First-principles data

According to rev-vdW-DF2, an ordered monolayer of the alkyne C14H26 (R-C≡CH → RCC* + ½ H2, R = dodecyl) on bare TiN(100) (3.74 molecules per nm², 1 per cell) (remark: this kind of calculation missed its lab check; such changes were mostly too negative) has a change in work function on coating of 0.68 eV.